Calculated properties

## NaFeF3 in Cmcm, No. 63, +1% biaxial strain in the (010) plane
GGA-PBE results
first-shell Na bond distance (max.): 2.623 angstrom

## Na3Y3Se5S in Cm, No. 8, at 4 GPa
r²SCAN results
first-shell Na bond distance (max.): 2.960 angstrom
relative volume variation: -7.629 %

## orthorhombic NaTaO3 in Pnma, at 2 GPa
GGA-PBEsol results
first-shell Na bond distance (max.): 2.709 angstrom
relative volume variation: -1.526 %

## K2NaGaAs2 in Ibam, No. 72, -3% biaxial strain in the (001) plane
GGA-PBEsol results
first-shell Na bond distance (max.): 3.351 angstrom
lattice strain Δd/d_0 of the (001) planes: 1.650 %

## NaHZnP2O7 in P-1, No. 2, -3% uniaxial strain along [100]
GGA-PBE results
first-shell Na bond distance (max.): 2.864 angstrom
average lateral strain: 1.377 %

## NaHZnSiO4 in P212121, No. 19, +0.75% biaxial strain in the (100) plane
GGA-PBEsol results
first-shell Na bond distance (max.): 2.802 angstrom
lattice strain Δd/d_0 of the (100) planes: -0.523 %

## NaFeO2 in C2/m, No. 12, -0.5% biaxial strain in the (100) plane
GGA-PBE results
first-shell Na bond distance (max.): 2.388 angstrom
lattice strain Δd/d_0 of the (100) planes: 0.345 %

## NaY2ScS4 in C2/m, No. 12, -3% uniaxial strain along [010]
GGA-PBE results
first-shell Na bond distance (max.): 2.766 angstrom
average lateral strain: 0.846 %

## Na4CuPdF8 in P-1, +1.6% biaxial strain in the (100) plane
r²SCAN results
first-shell Na bond distance (max.): 2.740 angstrom

## Na2FBr in Pmmn
GGA-PBE results
first-shell Na bond distance (max.): 2.496 angstrom

## NaLaHf2O6 in Amm2, No. 38, at 2 GPa
GGA-PBE results
first-shell Na bond distance (max.): 2.518 angstrom
relative volume variation: -1.351 %

## Na2HPO4 in P21, No. 4, +0.5% uniaxial strain along [010]
r²SCAN results
first-shell Na bond distance (max.): 2.773 angstrom

## NaAgH2O2 in P21212, No. 18
GGA-PBEsol results
first-shell Na bond distance (max.): 2.324 angstrom

## NaLiCo2O4 in Pmm2, No. 25, -2.4% uniaxial strain along [001]
GGA-PBEsol results
first-shell Na bond distance (max.): 2.287 angstrom
average lateral strain: 0.461 %

## Na4SeSO8 in F222, No. 22, -1.2% uniaxial strain along [100]
r²SCAN results
first-shell Na bond distance (max.): 2.557 angstrom
average lateral strain: 0.350 %

## Na3Bi2 in C2/c, -2.4% uniaxial strain along [100]
GGA-PBEsol results
first-shell Na bond distance (max.): 4.039 angstrom
average lateral strain: 0.757 %